Calculated properties

Compound & Symmetry & Method & Remark & Surface energy [J/m2] \\
\hline
(001) CaLaNiFeO6 surface & Pc & r2SCAN & may be polar & 1.63 \\